Computed values

Within r2SCAN+rVV10, a short-circuited metal-insulator-metal stack (metal: Mo(110), insulator: wurtzite Al0.67Sc0.33N(0001)) (8 cation planes thick, ordered alloy with zigzag chains of the rarer cation, bcc Mo strained to fit the film, single domain, with Mg in place of all the outermost cations at its top interface, polarized away from the top interface) (remark: not checked against measurements) is found to have an out-of-plane polarization in the film's middle as a share of the bulk's of 98 %.
Within r2SCAN+rVV10, a shorted capacitor of polar (Pca21) HfO2 (111) between Ru(0001) electrodes (10 cation planes thick, hcp Ru strained to fit the film, abrupt single-domain model, polarization counted from cubic fluorite) (remark: not checked against measurements) is found to have an out-of-plane polarization in the film's middle as a share of the bulk's of 105 %.
a slab of Pca2_1 Hf0.5Zr0.5O2(001) in contact on both sides with the Si face of short-circuited CoSi2(001) electrodes (8 cation planes thick, ordered alloy, fluorite-type CoSi2 strained to fit the film, abrupt single-domain model, polarization counted from cubic fluorite, with 1/2 F added for each outermost cation at its top interface, polarized toward the top interface) was studied in r2SCAN+rVV10 (remark: not checked against measurements; the electrode is strained by up to 5.1%), where its out-of-plane polarization in the film's middle as a share of the bulk's equals 100 %.
a ferroelectric Pca2_1 Hf0.5Zr0.5O2(001) film sandwiched between Mo(110) electrodes under short-circuit conditions (8 cation planes thick, ordered alloy, bcc Mo strained to fit the film, abrupt single-domain model, polarization counted from cubic fluorite, with Mo in place of all the outermost cations and 1 O added for each outermost cation at its top interface, polarized away from the top interface) was studied in r2SCAN+rVV10 (remark: not checked against measurements; the film became distorted at an interface), where its out-of-plane polarization in the film's middle as a share of the bulk's equals 76 %.
Within r2SCAN+rVV10, a ferroelectric Pca2_1 ZrO2(001) film sandwiched between N-terminated HfN(111) electrodes under short-circuit conditions (8 cation layers, rock-salt HfN strained to match the film, abrupt interfaces, single domain, polarization referenced to cubic fluorite) (remark: not checked against measurements; an electrode reconstructed) is found to have an out-of-plane polarization in the film's middle as a share of the bulk's of 105 %.
a ferroelectric Pca2_1 ZrO2(111) film sandwiched between Ru(0001) electrodes under short-circuit conditions (6 cation planes thick, hcp Ru strained to fit the film, abrupt single-domain model, polarization counted from cubic fluorite, with 1/2 O added for each outermost cation at its top interface, polarized toward the top interface) was studied in r2SCAN+rVV10 (remark: not checked against measurements), where its out-of-plane polarization in the film's middle as a share of the bulk's equals 124 %.
a wurtzite-structured ZnO(0001) thin film with tungsten-terminated WN(0001) top and bottom electrodes shorted together (8 cation planes thick, NiAs-type WN strained to fit the film, single domain) was studied in r2SCAN+rVV10 (remark: not checked against measurements; an interface reacted; carriers spilled into the film in r2SCAN+rVV10, so barriers and fields reflect a pinned band edge, not the interface), where its out-of-plane polarization in the film's middle as a share of the bulk's equals 95 %.